| Formula | System | Method | Remark | Result |
|---|---|---|---|---|
| CCHOH/Ru(0001) adsorption system | - | rev-vdW-DF2 | this method missed its lab check | formation energy (against CH4(g), H2O(g) and H2(g)) 1.85 eV |
| MoO adsorbed on Mo(321) | - | rev-vdW-DF2 | this method missed its lab check | formation energy (against Mo(s), H2O(g) and H2(g)) -1.48 eV |
| H_i near the Al$_2$O$_3$/Al$_{0.25}$Ga$_{0.75}$N(0001) interface | 5.0 Å into the amorphous Al2O3 from interface 1, the Ga face, (0001), of Al0.25Ga0.75N against Al2O3, bonded to 1 O at charge +1, bonded to 2 Al at charge -1, Fermi level at the VBM of Al0.25Ga0.75N, against H2 molecules | HISS | one site in one model; not checked against measurements | formation energy (charge +1) -3.08 eV |
| adsorbed O atom on the Si-terminated PtSi(011) surface (axes b < a < c) | - | r2SCAN+rVV10//rev-vdW-DF2 | the same calculation in rev-vdW-DF2 missed its lab check; the surface itself rearranges | formation energy (against H2O(g) and H2(g)) -0.51 eV |
| COH on Ru/Si-terminated RuSi(110) (CsCl prototype) | - | rev-vdW-DF2 | this method missed its lab check | formation energy (against CH4(g), H2O(g) and H2(g)) 2.01 eV |
| Cp adsorbed on Rh(111) precovered with 4.0 CO per nm² | slab area 1.01 × 10⁻¹⁴ cm² per cell | RPBE//rev-vdW-DF2 | the same calculation in rev-vdW-DF2 missed its lab check on clean surfaces | formation energy (against CH4(g) and H2(g)) 5.49 eV; change in adsorption energy from the clean surface (positive if weaker) -0.05 eV |
| amorphous gallium zinc oxide (Ga:Zn = 1:2 in atomic ratio) with interstitial oxygen | site where it relaxes to a peroxide ion in the 0 charge state, one O coordinated to Zn at 1.92 and 2.08 Å, the other to Ga at 1.88 Å and Zn at 2.03 Å, Fermi level at the CBM, relative to ½O$_2$ | DD-PBE0 | a learned potential made the glass; not checked against measurements, and a related check on crystals missed; a single hole may be bound too weakly; one site in one model | formation energy (charge -1) -0.76 eV |
| Mo(CO)3 adspecies on the Si termination of tetragonal MoSi2(112) | - | RPBE//rev-vdW-DF2 | the same calculation in rev-vdW-DF2 missed its lab check | formation energy (against Mo(s), CH4(g), H2O(g) and H2(g)) 4.59 eV |
| CH2NH2 adsorbed on Si-terminated C49-TiSi2(021) (axes a < c < b) | - | RPBE//rev-vdW-DF2 | the same calculation in rev-vdW-DF2 missed its lab check | formation energy (against CH4(g), NH3(g) and H2(g)) 0.84 eV |
| Co(CO) adsorbed on Co/Si-terminated CoSi2(110) | - | r2SCAN+rVV10//rev-vdW-DF2 | the same calculation in rev-vdW-DF2 missed its lab check | formation energy (against Co(s), CH4(g), H2O(g) and H2(g)) 0.25 eV |
| SiBr$_2$N(CH$_3$)$_2$ on Si-terminated TaSi$_2$(10$\bar{1}$2) | - | optB88-vdW//rev-vdW-DF2 | the same calculation in rev-vdW-DF2 missed its lab check | formation energy (against CH4(g), NH3(g), SiH4(g), HBr(g) and H2(g)) -1.96 eV |
| single F-for-O substitution in amorphous-phase InGaZnO$_4$ | O site originally coordinated by Zn (1.91 Å) and three In (2.09, 2.18, 2.27 Å), E$_F$ at the CBM, referenced to ½F$_2$ and ½O$_2$ | r2SCAN meta-GGA | a learned potential made the glass; not checked against measurements; one site in one model; in a larger cell the conduction band may take its electrons | formation energy (charge -1) 0.64 eV |
| Al(C$_2$H$_5$)$_2$ adsorbed on NiAl(110) exposing both Al and Ni atoms | - | optB88-vdW//rev-vdW-DF2 | the same calculation in rev-vdW-DF2 missed its lab check | formation energy (against Al(s), CH4(g) and H2(g)) 1.43 eV |
| interstitial F in amorphous In-Ga oxide (In:Ga = 2:1) | at a site where it rests at charge -1 as a fluoride ion, with F bonded to Ga at 1.98 Å, In at 2.21 Å, In at 2.35 Å, Fermi level at the conduction band minimum, against ½F2 | HSE06 hybrid DFT | a learned potential made the glass; not checked against measurements; one site in one model | formation energy (charge -1) -3.31 eV |
| H_i near the a-HfO$_2$/a-Al$_2$O$_3$ interface | on the a-Al$_2$O$_3$ side, 1.4 Å from interface 2, bonds: 1 O at charge +1, 2 Hf at charge -1, Fermi level at the valence band maximum of a-HfO$_2$, chemical potential from H$_2$ molecules | HISS | one site in one model; the H stays a proton, with its electrons on the stack's own atoms; not checked against measurements | formation energy (charge 0) 1.84 eV |
| CHCHO/W(110) adsorption system | - | rev-vdW-DF2 | this method missed its lab check | formation energy (against CH4(g), H2O(g) and H2(g)) 0.74 eV |